With GGA-PBEsol, we obtain for CoNiRu2 [P-6m2, #187] a formation energy of 0.14 eV per atom.
With MACE-MPA-0 (machine-learned potential), we obtain for C3Ge2Si3Sn2 [P3m1, #156] a formation energy of 0.40 eV per atom.